First-principles data

Q: What does TASK give for a Ga vacancy with added 2 H near the interface of amorphous Al2O3 on amorphous InGa3Zn2O8 (2.2 Å into the amorphous InGa3Zn2O8 from interface 1) (remark: one site in one model; one charge is only metastable; the same calculation in HSE06 missed its lab check)?
A: The (0/-1) charge transition level above the a-InGa3Zn2O8 VBM is -1.03 eV.